Calculations on an O atom (bonded to 3 In and 1 Ga at 1.92 to 2.27 Å) in amorphous InGaZnO4 of low density (5.53 g/cm³) (defect-free, quenched sample 3) with LAK on r²SCAN geometries (remark: such values missed their lab check; a learned potential made the glass) yield a quadrupole coupling C_Q of ¹⁷O of 1.41 MHz.

Calculations on the reaction O-H* + HfCp(NMe2)3 → O-Hf(C5H5)(NMe2)2* + HNMe2 (HfCp(NMe2)3 = (cyclopentadienyl)tris(dimethylamido)hafnium) at a full inhibitor layer of pivalic acid (bound by tBuCOOH + OH* → C5H9O2* + H2O; 2.8 per nm²), less one molecule per cell, on amorphous SiO2 film surface with an areal OH density of 4.1/nm² (cell footprint 1.45 nm²) with ωB97M-V//r²SCAN+rVV10 (remark: not checked against measurements; an unconfirmed saddle; one patch of a glass that a learned potential made; the slab has a lower form) yield a transition-state energy (relative to the separated reactants) of -0.50 eV, an activation barrier (from the adsorbed state) of 0.65 eV and a shift of the transition-state energy by the inhibitor (inhibited less uninhibited surface, each at its best site) of 1.22 eV.

Calculations on a substitutional nickel impurity at the magnesium site in B1 magnesium oxide (N_defect = 1e20 cm^-3, charge state +2, free-carrier scattering omitted) with r²SCAN + T-matrix and Boltzmann transport (remark: this method missed its lab check on dopants that give free carriers) yield a lattice thermal conductivity at 300 K (with only the defect's mass change) of 46.5 W/(m K).

With DD-PBE0 on r²SCAN geometries, we obtain for an extra Al atom in phosphosilicate glass with one P to eight Si (q = +3 e, Fermi level in mid-gap, arithmetic mean over the global-minimum sites of the cells) (remark: not checked against measurements; the glass is a bond-switching model) a solution energy (against a free Al atom) of -2.64 eV.

Calculations on Mo-substitutional Ir in freestanding ML 2H-MoSe2 with rev-vdW-DF2 (remark: not checked against measurements) yield a formation energy when neutral (from fcc Ir and bcc Mo) of 3.31 eV.

With HSE06 (partly with r²SCAN force constants) + T-matrix and Boltzmann transport, we obtain for a substitutional boron impurity at the beryllium site in wurtzite beryllium oxide (space group #186) (N_defect = 1e20 cm^-3, charge state +1, free-carrier scattering omitted) (remark: the same calculation in r2SCAN missed its lab check on dopants that give free carriers; the defect's scattering is probably a little low) a mean phonon-defect scattering rate (3 THz) of 0.036 ns⁻¹, a mean phonon-defect scattering rate (4 THz) of 0.15 ns⁻¹, a mean phonon-defect scattering rate (6 THz) of 1.1 ns⁻¹, a mean phonon-defect scattering rate (8 THz) of 5.1 ns⁻¹, a mean phonon-defect scattering rate (12 THz) of 41 ns⁻¹ and a mean phonon-defect scattering rate (16 THz) of 82 ns⁻¹.

Calculations on the RhH(PF3)* fragmentation step giving RhH* + PF3* on a RhAl(110) slab with an Al/Rh mixed termination with harmonic transition-state theory on rev-vdW-DF2 (remark: this method missed its lab check on barriers; the barrier may be too low, as DFT didn't follow the whole path; an earlier saddle may be higher) yield a log10 of the forward rate constant in s⁻¹ (200 °C) of 2.6, a log10 of the forward rate constant in s⁻¹ (300 °C) of 4.4, a log10 of the forward rate constant in s⁻¹ (400 °C) of 5.6 and a log10 of the backward rate constant in s⁻¹ (300 °C, per site at unit coverages) of 6.7.

With DFT (r2SCAN), we obtain for a Zn atom (neighbours O at 1.94, 2.00, 2.11, 2.28 and 2.41 Å; nearest metal Ga at 2.93 Å; 4.37 Å from the defect) at an O vacancy (charge +1; the missing O was bonded to 2 Ga and 1 Zn; nearest metals Ga at 1.8 Å, Zn at 2.2 Å, Ga at 2.3 Å, Zn at 3.1 Å and Ga at 3.1 Å) in amorphous In-Ga-Zn-O (In:Ga:Zn = 1:3:6) (remark: a learned potential made the glass; it may ionize in a larger cell; this form is never the stable one in HSE06) a net s spin on the atom (in its PAW sphere) of 0.004 electrons, a net p spin on the atom (in its PAW sphere) of 0.000 electrons and a net d spin on the atom (in its PAW sphere) of 0.000 electrons.